DFT results

1. C14H15Br2NO [P-1]: r2SCAN+rVV10 hole effective mass mh* at 4° from [100] 1.6 m₀, effective mass of holes at 17° to the ac-plane normal 3.9 m₀, mh* (17° from c*) 5.6 m₀